{"formula": "ZrNS", "sg": "R-3m", "xc": "r2SCAN meta-GGA", "remark": "the magnetic order is undecided", "magnetic moment per atom [Bohr magnetons per atom]": 0.10}
{"formula": "Cd₇PbCl₁₂F₆", "sg": "P312", "xc": "HSE06+D3", "magnetic moment per atom [Bohr magnetons per atom]": 0.00}
{"formula": "Ba2AuBi", "sg": "Fm-3m", "xc": "r²SCAN+rVV10", "magnetic moment per atom [Bohr magnetons per atom]": 0.00}
{"formula": "SrTa19Ru10", "sg": "P4/mmm", "xc": "r2SCAN meta-GGA", "remark": "the magnetic order is undecided", "magnetic moment per atom [Bohr magnetons per atom]": 0.03}
{"formula": "TaScMn₂O₆", "sg": "P1", "xc": "r²SCAN+U", "magnetic moment per atom [Bohr magnetons per atom]": 0.00}
{"formula": "PtBe₁₁Se₁₂", "sg": "Fdd2", "xc": "r2SCAN meta-GGA", "magnetic moment per atom [Bohr magnetons per atom]": 0.00}
{"formula": "Cu₁₆B₁₅AsSe₁₆S₁₆", "sg": "P1", "xc": "r²SCANh", "magnetic moment per atom [Bohr magnetons per atom]": 0.00}
{"formula": "GaTlO₃", "sg": "Pnma", "xc": "r2SCAN meta-GGA", "magnetic moment per atom [Bohr magnetons per atom]": 0.00}